Simulation summary

At the HSE06 hybrid DFT level, F on C's site next to vanadium (V, which isn't a vacancy) on Si's site in 4H-SiC in P63mc (4H polytype, charge +1, spin 3/2, on the hexagonal site of C and the quasi-cubic site of Si, about C1 symmetry, nucleus: V with 3 C at 2.00 to 2.04 Å and 1 F at 2.05 Å, part of the defect and with the most spin) (remark: transition-metal guests' couplings missed their lab check; this charge is never the stable one; a state with opposed spins is lower; the ground state is unsure; the orbital term is left out, and may be large) shows an isotropic part of the ⁵¹V A tensor of -41.1 MHz and an axial anisotropy (A<sub>∥</sub> − A<sub>iso</sub>)/2 of the ⁵¹V hyperfine tensor of 14.1 MHz.

At the r2SCAN on HSE06 geometries level, vanadium substituting for Y in cubic yttrium oxide (charge -1, spin 3/2, on the Y site with 6 O at a mean 2.28 Å, about S6 symmetry, nucleus: V with 6 O at 2.27 Å, part of the defect and with the most spin) (remark: transition-metal guests' couplings missed their lab check; the orbital term is left out, and may be large) shows an isotropic part of the ⁵¹V A tensor of -95.1 MHz and an axial anisotropy (A<sub>∥</sub> − A<sub>iso</sub>)/2 of the ⁵¹V hyperfine tensor of 4.27 MHz.

According to HSE06 hybrid DFT, vanadium substituting for Zr in monoclinic zirconia in P2<sub>1</sub>/c, monoclinic (charge 0, spin 1/2, about C1 symmetry, nucleus: V with 6 O at 1.76 to 2.35 Å, part of the defect and with the most spin) (remark: transition-metal guests' couplings missed their lab check; the orbital term is left out, and may be large) has an isotropic part of the ⁵¹V A tensor of -126 MHz and an axial anisotropy (A<sub>∥</sub> − A<sub>iso</sub>)/2 of the ⁵¹V hyperfine tensor of -109 MHz.